ZrPd2 (space group I4/mmm), DFT-r2SCAN optimised crystal structure | r2SCAN + Boltzmann transport with a constant mean free path (remark: not checked against measurements; the lattice has imaginary phonons at 295 K in one or more functionals) | three-axis-averaged transverse orbital Δρ/ρ(0) at Bℓ = 100 T nm (ℓ the mean free path) 1.1 % | three-axis-averaged transverse orbital Δρ/ρ(0) at Bℓ = 1000 T nm (ℓ the mean free path) 34 % | orbital Δρ/ρ (B ∥ I, three-axis average, Bℓ = 100 T nm) 0.41 % | orbital Δρ/ρ (B ∥ I, three-axis average, Bℓ = 1000 T nm) 17 %
B2 YTl, DFT-r2SCAN optimised crystal structure | LAK + Boltzmann transport with a constant mean free path (remark: not checked against measurements) | three-axis-averaged transverse orbital Δρ/ρ(0) at Bℓ = 100 T nm (ℓ the mean free path) 0.68 % | three-axis-averaged transverse orbital Δρ/ρ(0) at Bℓ = 1000 T nm (ℓ the mean free path) 38 % | orbital Δρ/ρ (B ∥ I, three-axis average, Bℓ = 100 T nm) 0.39 % | orbital Δρ/ρ (B ∥ I, three-axis average, Bℓ = 1000 T nm) 17 %
ZrRhGe (space group Pnma), at the r2SCAN equilibrium geometry, lattice constants ordered b < a < c | r2SCAN + spin-orbit coupling + Boltzmann transport with a constant mean free path (remark: not checked against measurements) | three-axis-averaged transverse orbital Δρ/ρ(0) at Bℓ = 100 T nm (ℓ the mean free path) 1.8 % | three-axis-averaged transverse orbital Δρ/ρ(0) at Bℓ = 1000 T nm (ℓ the mean free path) 39 % | orbital Δρ/ρ (B ∥ I, three-axis average, Bℓ = 100 T nm) 0.36 % | orbital Δρ/ρ (B ∥ I, three-axis average, Bℓ = 1000 T nm) 10 %
L10 TiGa, DFT-r2SCAN optimised crystal structure | r2SCAN + spin-orbit coupling + Boltzmann transport with a constant mean free path (remark: not checked against measurements) | three-axis-averaged transverse orbital Δρ/ρ(0) at Bℓ = 100 T nm (ℓ the mean free path) 0.51 % | three-axis-averaged transverse orbital Δρ/ρ(0) at Bℓ = 1000 T nm (ℓ the mean free path) 19 % | orbital Δρ/ρ (B ∥ I, three-axis average, Bℓ = 100 T nm) 0.29 % | orbital Δρ/ρ (B ∥ I, three-axis average, Bℓ = 1000 T nm) 8.1 %
CaMg2 (space group P63/mmc), r2SCAN structure | LAK + Boltzmann transport with a constant mean free path (remark: not checked against measurements) | three-axis-averaged transverse orbital Δρ/ρ(0) at Bℓ = 100 T nm (ℓ the mean free path) 6.1 % | three-axis-averaged transverse orbital Δρ/ρ(0) at Bℓ = 1000 T nm (ℓ the mean free path) 120 % | orbital Δρ/ρ (B ∥ I, three-axis average, Bℓ = 100 T nm) 2.4 % | orbital Δρ/ρ (B ∥ I, three-axis average, Bℓ = 1000 T nm) 30 %
LuB12 (space group Fm-3m), DFT-r2SCAN optimised crystal structure | HSE06 + Boltzmann transport with a constant mean free path (remark: not checked against measurements) | three-axis-averaged transverse orbital Δρ/ρ(0) at Bℓ = 100 T nm (ℓ the mean free path) 0.31 % | three-axis-averaged transverse orbital Δρ/ρ(0) at Bℓ = 1000 T nm (ℓ the mean free path) 14 % | orbital Δρ/ρ (B ∥ I, three-axis average, Bℓ = 100 T nm) 0.15 % | orbital Δρ/ρ (B ∥ I, three-axis average, Bℓ = 1000 T nm) 5.3 %
Hf6NiSb2 (space group P-62m), DFT-r2SCAN optimised crystal structure | LAK + Boltzmann transport with a constant mean free path (remark: not checked against measurements) | three-axis-averaged transverse orbital Δρ/ρ(0) at Bℓ = 100 T nm (ℓ the mean free path) 1.2 % | three-axis-averaged transverse orbital Δρ/ρ(0) at Bℓ = 1000 T nm (ℓ the mean free path) 43 % | orbital Δρ/ρ (B ∥ I, three-axis average, Bℓ = 100 T nm) 0.55 % | orbital Δρ/ρ (B ∥ I, three-axis average, Bℓ = 1000 T nm) 23 %
LuAg2 (space group I4/mmm), DFT-r2SCAN optimised crystal structure | LAK + Boltzmann transport with a constant mean free path (remark: not checked against measurements) | three-axis-averaged transverse orbital Δρ/ρ(0) at Bℓ = 100 T nm (ℓ the mean free path) 0.69 % | three-axis-averaged transverse orbital Δρ/ρ(0) at Bℓ = 1000 T nm (ℓ the mean free path) 20 % | orbital Δρ/ρ (B ∥ I, three-axis average, Bℓ = 100 T nm) 0.26 % | orbital Δρ/ρ (B ∥ I, three-axis average, Bℓ = 1000 T nm) 11 %